First-principles data

MgSiO3 post-perovskite (space group Cmcm), +2.4% uniaxial strain along [100] by AK13 (remark: doubtful) -> mh* (harmonic average over directions) 1.785 m₀
Pb2AgPdCa (space group I-4m2, No. 119) by DFT-r2SCAN -> formation enthalpy -0.27 eV per atom